Q: What does SevenNet-0 (machine-learned potential) give for LaAuPd2 (R3m)?
A: The incompressibility is 81 GPa.

Q: What does PET-OMat-S (machine-learned potential) give for Co2TaSi3 (P-4m2)?
A: The incompressibility is 179 GPa.

Q: What does LDA give for CdGaAsS (R3m)?
A: The incompressibility is 72 GPa.

Q: What does PET-OMat-S (machine-learned potential) give for Ag3NbS3Se (R3m, #160)?
A: The incompressibility is 24 GPa.

Task: estimate the PBEsol result for Nb10CoRh (C2/m, #12).
Answer: incompressibility 198 GPa

Task: estimate the r2SCAN result for La3Bi6SbAs2 (C2/m, #12).
Answer: incompressibility 58 GPa

Q: What does PET-OMAD-S (machine-learned potential) give for CdAl2O4 (P-42m, #111)?
A: The incompressibility is 110 GPa.

Task: estimate the PET-OMat-S (machine-learned potential) result for Ta4Pt3 (P6/mmm, #191).
Answer: incompressibility 233 GPa